Computed values

crystal  symmetry  case  expt.  theory  remark  result
Ge1 In2 O7 Si1  Cm  -  -  PBEsol  -  CBM effective mass 0.29 m₀
Co2GeSi  P4/mmm  -  -  PBE  -  wavenumber of the lowest-lying optical phonon at the Brillouin zone centre (negative if imaginary) 133.8 cm-1
In2GaSbAs2  P3m1  -1.6% uniaxial strain along [0001]  -  SevenNet-0 (machine-learned potential)  -  cell volume per atom 29.6 Å³ per atom
Ga2 Se1 Te1  P6_3mc  -  -  r2SCAN+D4  -  formation energy per atom -0.52 eV atom⁻¹
BaMnPbBi  Imm2  -  -  PBE  -  net magnetization 0.02 μB per atom
Ca1 O3 Ti1  Pm-3m  on the lattice of SrTiO3  Ca1 O3 Ti1 (perovskite, Pnma): shear modulus = 104 GPa (isotropic aggregate value)  revTPSS  -  shear modulus (VRH average) 100.3 GPa; Young's modulus (Voigt–Reuss–Hill average) 247.5 GPa; C11 304.0 GPa; C12 79.90 GPa; C44 93.18 GPa
Co5 Nb1 Ta2 Ti2  P4/mmm  +1.5% biaxial strain in the (110) plane  -  PBE  doubtful  ΔE vs. the undeformed cell 2.822 meV atom⁻¹
VSe  Cmcm  at 4 GPa  -  mBJ  -  net magnetization 0.00 μB per atom
P1 Ta1  P6_3/mmc  at 7.5 GPa  -  PBEsol  -  cell volume per atom 14.9 Å³ per atom
O6 Sn1 Sr2 Ti1  Pmm2  -  -  revTPSS  doubtful: it includes the strain energy of another functional's geometry  formation energy per atom -2.74 eV atom⁻¹
LiAuTaCl6  R3  at 1.5 GPa  -  LDA  -  cell volume per atom 19.9 Å³ per atom
cubic SrVO3  Pm-3m  spins alternating (111) planes  -  PBEsol  doubtful  net magnetization 0.00 μB per atom
Ni1 Pd1 Pt2  Pmmm  on the lattice of CoPt2Ni  -  PBE  -  average nearest-neighbour interatomic distance 2.622 Å; ⟨d⟩ from the Pd site to its 12 NNs 2.688 Å
As2 B5 Sb3  R3m  -  -  PET-OMat-S (machine-learned potential)  -  cell volume per atom 16.6 Å³ per atom
Al2 O6 Sn1 Sr1  R32  -  -  AM05  -  CBM effective mass 0.24 m₀
Au3 Cs1 O2  P-3m1  -  -  PBE  -  wavenumber of the lowest-lying optical phonon at the Brillouin zone centre (negative if imaginary) 18.45 cm-1; mean high-frequency relative permittivity 4.192; directionally averaged long-wavelength refractive index 2.047
S3 Se1 Sn1 W1  P3m1  +2% biaxial strain in the (0001) plane  -  PBE+D3(BJ)  -  lattice strain perpendicular to the (0001) planes -2.255 %
B1 In1 N2  P3m1  -  -  LDA  -  m_h* (harmonic average over directions) 0.393 m₀
Ga3 In1 Se2 Te2  P3m1  -  -  PBE+D3(BJ)  -  formation energy per atom -0.40 eV atom⁻¹
C2 Si1 Sn1  P3m1  P3m1 order with 25% unlike pairs  -  PBEsol  -  unit-cell edge length a 3.320 Å; unit cell dimension c 10.95 Å; volumetric mass density 5.426 g/cm3; average nearest-neighbour interatomic distance 1.973 Å
HfSiO4  C2  at 3 GPa  -  vdW-DF-cx  -  calculated smallest direct gap 5.315 eV
Br4 Pb1 Sn1  P2/m  -  -  rev-vdW-DF2  -  ⟨d⟩ from the Br site to its 3 NNs 3.037 Å
h-BN  -  +3% biaxial strain in the (0001) plane, other dimensions held  unstrained BN (hexagonal, P63/mmc): band gap = 5.96 eV (indirect)  rev-vdW-DF2  -  calculated energy gap 3.22 eV
Gd2AlGe3  Pnma  -  -  PBE+U  -  net magnetization 2.42 μB per atom
Ge1 O8 Si1 Sn2  P2/m  +1.5% biaxial strain in the (001) plane  -  rigid-ion Morse (force field)  -  ΔE vs. the undeformed cell 5.677 meV atom⁻¹; mean in-plane normal stress in the tension-positive convention 5.756 GPa
Cr3 Mn1 O8 Zn1  P6_3mc  -  -  PBE+U  -  max. atomic spin moment m_s 4.430 μB
Al2CS  R3m  -3.6% biaxial strain in the (0001) plane  -  r2SCAN+D3(BJ)  -  calculated energy gap 0.99 eV
Ni1 Si1  P4/mmm  -  -  rSCAN  -  DOS near E_F (about ±0.2 eV) 0.383 states/eV per atom
Al8 Pt1 Rh2 Ru1  C2/m  -  -  r2SCAN  doubtful: it includes the strain energy of another functional's geometry  formation energy per atom -0.70 eV atom⁻¹
HfZrN2  P4/mmm  -  -  PBEsol  -  volumetric mass density 10.69 g/cm3; average nearest-neighbour interatomic distance 2.260 Å; unit-cell edge length a 3.199 Å; unit cell dimension c 4.520 Å; ⟨d⟩ from the Zr site to its 6 NNs 2.261 Å
Ni2GeSi  Pmn21  -1.2% uniaxial strain along [001]  -  PBE  -  DOS near E_F (about ±0.2 eV) 0.271 states/eV per atom; ΔE vs. the undeformed cell 0.930 meV atom⁻¹; tension-positive uniaxial stress -1.860 GPa
BeZn2S2Te  Imm2  -  -  PBEsol+D3  -  m_h* (harmonic average over directions) 0.467 m₀